At the DFT-PBEsol level, a v(Pt)^{×} center (8-fold site) in NiPt4La in P-31m (36-site supercell, all Δμ = 0 relative to the elemental phases) shows a formation enthalpy of 2.30 eV.

According to rev-vdW-DF2, a v(S)^{×} center (next to 5 Pb and 1 Sn) in SnCdPb6S8 in P2/m (32-site supercell, all Δμ = 0 relative to the elemental phases) (remark: doubtful: it includes the strain energy of another functional's geometry) has a formation enthalpy of 2.48 eV.

At the PET-OMAD-S (machine-learned potential) level, a v(Zn)^{×} center (site 2 of 4) in ordered Cd0.5Zn0.5Se0.5Te0.5 in P1 (32-site supercell, all Δμ = 0 relative to the elemental phases) shows a formation enthalpy of 2.48 eV.

According to DFT-PBEsol, a neutral Mo vacancy (site 2 of 2) in Ta3Mo2 in P4/mmm (40-atom cell, Ta-rich) has a formation enthalpy of 2.94 eV.

At the DFT-HSE06 level, a Te(Ti)^{×} center in SnTi4Te8 in I-4m2 (26-site supercell, all Δμ = 0 relative to the elemental phases) (remark: doubtful: it includes the strain energy of another functional's geometry) shows a formation enthalpy of 3.22 eV.

At the rev-vdW-DF2 level, a neutral Pt vacancy (9-fold site) in YPt3P in Pm (30-atom cell, from the pure elements) (remark: doubtful: it includes the strain energy of another functional's geometry) shows a formation enthalpy of 1.55 eV.

According to DFT-r2SCAN, a v(Zn)^{×} center in ZnPd6W in P4/mmm (32-site supercell, all Δμ = 0 relative to the elemental phases) has a formation enthalpy of 2.14 eV.

According to WC, a neutral Ru vacancy in La2RuPd in Fm-3m (32-atom cell, from the pure elements) (remark: doubtful: it includes the strain energy of another functional's geometry) has a formation enthalpy of 0.01 eV.

According to BEEF-vdW, a v(As)^{×} center in AsP3 in R3m (64-atom cell, As-rich growth conditions) (remark: doubtful: it includes the strain energy of another functional's geometry) has a formation enthalpy of 1.82 eV.

According to DFT (LDA), a v(Cl)^{×} center (site 2 of 2) in In2LaKCl6 in R3 (30-site supercell, all Δμ = 0 relative to the elemental phases) (remark: doubtful: it includes the strain energy of another functional's geometry) has a formation enthalpy of 4.18 eV.

According to MACE-MPA-0 (machine-learned potential), an Ag(Co)^{×} center in AgCo4Se8 in I-4m2 (26-site supercell, all Δμ = 0 relative to the elemental phases) has a formation enthalpy of 1.53 eV.

At the GAM level, a v(Tl)^{×} center in Tl3Lu5 in P63/mcm (32-atom cell, Tl-rich growth conditions) (remark: doubtful: it includes the strain energy of another functional's geometry) shows a formation enthalpy of 1.83 eV.

At the DFT-HSE06 level, an O(i)^{×} center in WTa3Zr2C6 in P-3m1 (36-site supercell, all Δμ = 0 relative to the elemental phases) (remark: doubtful: it includes the strain energy of another functional's geometry) shows a formation enthalpy of 1.39 eV.

At the PET-MAD-S 1.6 (machine-learned potential) level, a v(Zr)^{×} center (14-fold site) in GaRu4Zr3 in R-3m (32-site supercell, all Δμ = 0 relative to the elemental phases) shows a formation enthalpy of 5.03 eV.

According to DFT-PBEsol, a neutral Ag vacancy in SrAg2BiF8 in P-1 (36-atom cell, from the pure elements) has a formation enthalpy of 1.23 eV.

According to DFT-HSE06, a neutral Mg-on-Ba antisite in Ba2MgAg7 in P-4m2 (30-atom cell, from the pure elements) (remark: doubtful: it includes the strain energy of another functional's geometry) has a formation enthalpy of 1.51 eV.

According to TM, a H(i)^{×} center in Ag2Te2Se in P-1 (30-site supercell, all Δμ = 0 relative to the elemental phases) (remark: doubtful: it includes the strain energy of another functional's geometry) has a formation enthalpy of 0.43 eV.

According to DFT-r2SCAN, a neutral Nb interstitial in Ba2BiNbO6 in R3 (30-atom cell, from the pure elements) (remark: doubtful) has a formation enthalpy of -0.05 eV.

At the PET-OMAD-S (machine-learned potential) level, a v(S)^{×} center (site 5 of 7) in W3TaS7Te in P1 (24-site supercell, all Δμ = 0 relative to the elemental phases) (remark: doubtful: it includes the strain energy of another functional's geometry) shows a formation enthalpy of 3.48 eV.

At the DFT-PBEsol level, a neutral Zn vacancy in TiPtNiZn in I-4m2 (32-atom cell, from the pure elements) shows a formation enthalpy of 1.43 eV.

According to DFT-HSE06, a neutral Cr-on-Mn antisite in MnCr2Se4 in P-1 (28-atom cell, from the pure elements) (remark: doubtful: it includes the strain energy of another functional's geometry) has a formation enthalpy of 0.39 eV.

According to DFT-PBEsol, a v(Se)^{×} center (site 2 of 2) in SnCr4Se8 in R-3m (26-site supercell, all Δμ = 0 relative to the elemental phases) (remark: doubtful: the cells may differ in a second way, such as a distortion that only some of them made, so their differences needn't come from the stated change) has a formation enthalpy of 1.66 eV.

At the DFT-r2SCAN level, a Fe(Ga)^{×} center in Ga4Co2Fe in I4/mmm (28-site supercell, all Δμ = 0 relative to the elemental phases) (remark: doubtful) shows a formation enthalpy of 0.89 eV.

According to DFT (LDA), a Ti(Sc)^{×} center (site 1 of 2) in TiSc3N4 in Cmmm (32-site supercell, all Δμ = 0 relative to the elemental phases) (remark: doubtful: it includes the strain energy of another functional's geometry) has a formation enthalpy of 0.87 eV.

At the DFT-r2SCAN level, a v(Cu)^{×} center (4-fold site) in Cu3Sr2Se2O2 in I4/mmm (36-site supercell, all Δμ = 0 relative to the elemental phases) (remark: doubtful: a missing or small moment may come from starting with too little spin, or none) shows a formation enthalpy of 0.64 eV.

According to PBEsol+D3(BJ), a neutral O vacancy (site 5 of 10) in hilgardite-1A (Ca2H2B5O10Cl) in P1 (40-atom cell, from the pure elements) (remark: doubtful: it includes the strain energy of another functional's geometry) has a formation enthalpy of 6.33 eV.

At the DFT-HSE06 level, a He(i)^{×} center in GaAuZr6 in Pm-3 (32-site supercell, all Δμ = 0 relative to the elemental phases) (remark: doubtful: it includes the strain energy of another functional's geometry) shows a formation enthalpy of 2.41 eV.

According to r2SCAN+rVV10, a v(Sc)^{×} center (site 2 of 5) in ordered YSc2.5In0.5N4 in R3m (48-site supercell, all Δμ = 0 relative to the elemental phases) (remark: doubtful: it includes the strain energy of another functional's geometry) has a formation enthalpy of 10.40 eV.

According to DFT-r2SCAN, a neutral As vacancy (site 4 of 5) in In8P3As5 in P3m1 (48-atom cell, from the pure elements) (remark: doubtful) has a formation enthalpy of 2.77 eV.

According to DFT-HSE06, a v(Hf)^{×} center in MoZr2HfN4 in P3m1 (32-site supercell, all Δμ = 0 relative to the elemental phases) (remark: doubtful: it includes the strain energy of another functional's geometry) has a formation enthalpy of 1.77 eV.

According to DFT-PBEsol, a v(Te)^{×} center (next to 3 Ga) in Ga5AuTe8 in P-42m (28-site supercell, all Δμ = 0 relative to the elemental phases) has a formation enthalpy of 1.90 eV.

At the r2SCAN+SOC level, a neutral Pd-on-Zn antisite in VPd2Zn in P4/mmm (32-atom cell, from the pure elements) (remark: doubtful: it includes the strain energy of another functional's geometry) shows a formation enthalpy of 0.58 eV.